First-principles data

With hybrid DFT (HSE06), we obtain for W3FeV4 [Im-3m] a calculated energy gap of 0.00 eV. Calculations on Sn4SSe3 [Pmmm] (on the lattice of Pb4SSe3) with DFT (r2SCAN) yield an avg. NN distance r_NN of 3.043 Å and an avg. NN distance at the Sn site (6 neighbors) of 3.065 Å. Calculations on Sr4BeCdP2As2 [Pm] with DFT (r2SCAN) yield an electron band mass of 0.77 m_0. With SCAN, we obtain for černýite (SnCdCu2S4) (under an applied pressure of 3 GPa) a calculated energy gap of 0.40 eV. As measured, SnCdCu2S4 (I-42m) at ambient pressure has a band gap of 1.41 eV. With SCAN+rVV10, we obtain for TiZrN2 [P-6] a DOS within ~0.4 eV of E_F of 0.558 states/eV per atom. Calculations on Zr3CaSr2N6 [C2/m] with hybrid DFT (HSE06) yield an average distance d_avg from Ca to the 6 nearest atoms of 2.559 Å and an average distance d_avg from Sr to the 6 nearest atoms of 2.597 Å. With DFT-PBEsol, we obtain for FeRu3Al8 [Immm] (remark: doubtful: it relaxed to a cell whose proportions differ from the given one's by over 8%) a mean atomic volume of 13.4 A^3/atom. Calculations on CuCo3NbTa [R3m] with hybrid DFT (HSE06) yield a lowest optical phonon frequency at Γ (imaginary shown as negative) of -52.07 cm-1.